the surface reaction CO(ad) → C(ad) + O(ad) on Rh(111) with coadsorbed carbon at 4.0 atoms/nm² (slab area 1.01 × 10⁻¹⁴ cm² per cell) was studied in rev-vdW-DF2 (remark: the layer rearranges into a higher form than its reference, and a lower one may exist), where its C–O distance in the transition state, breaking bond equals 1.92 Å, its absolute value of the transition-state imaginary frequency, frozen slab equals 427 cm⁻¹, its transition-state net Bader charge of the adsorbate equals -0.82 e and its ΔZPE‡ (forward) equals -0.08 eV.
the dissociation of adsorbed CHCHO into adsorbed C₂H₂ and O on Mo(110) was studied in rev-vdW-DF2, where its C–O distance in the transition state, breaking bond equals 1.64 Å, its absolute value of the transition-state imaginary frequency, frozen slab equals 333 cm⁻¹, its transition-state net Bader charge of the adsorbate equals -1.64 e and its ΔZPE‡ (forward) equals -0.08 eV.
Within rev-vdW-DF2, the dissociation of adsorbed HCHO into adsorbed CH₂ and O on Ru(0001) is found to have a C–O distance in the transition state, breaking bond of 2.03 Å, an absolute value of the transition-state imaginary frequency, frozen slab of 439 cm⁻¹, a transition-state net Bader charge of the adsorbate of -0.83 e and a ΔZPE‡ (forward) of -0.08 eV.
Within rev-vdW-DF2, the reaction CO2* → CO* + O* on Ir(111) precovered with 3.9 C per nm² (1.03 nm² cell) (remark: the search may have missed a lower arrangement of the layer) is found to have a C–O distance in the transition state, breaking bond of 1.85 Å, an absolute value of the transition-state imaginary frequency, frozen slab of 343 cm⁻¹, a transition-state net Bader charge of the adsorbate of -0.69 e and a ΔZPE‡ (forward) of -0.05 eV.